DFT results

Within hybrid DFT (HSE06), the Sc-vacancy pair (ScGa–VGa) in wurtzite GaN (space group P6_3mc) (charge -2, spin 1/2, about C1 symmetry, nucleus: Ga with 4 N at 1.92 to 1.95 Å, 1.93 Å from the atom with the most spin) is found to have an e²qQ/h for ⁶⁹Ga of -14.1 MHz, a nuclear quadrupole coupling asymmetry η of 0.58, a site spin magnetisation (Voronoi-cell integration) of -0.003 electrons, a PAW-sphere s spin population of the atom of -0.005 electrons, a PAW-sphere p spin population of the atom of -0.011 electrons and a d-projected spin magnetization within the atom's PAW sphere of 0.011 electrons.